Calculated properties

| compound | symmetry | case | functional | V/N [Å3/atom] |
|---|---|---|---|---|
| Al2PAs | R3m | - | GGA-PBEsol | 22 |
| Ga5AlN6 | Cm, monoclinic | under biaxial strain of -2.4% in the (001) plane | PET-OMAD-S (machine-learned potential) | 11 |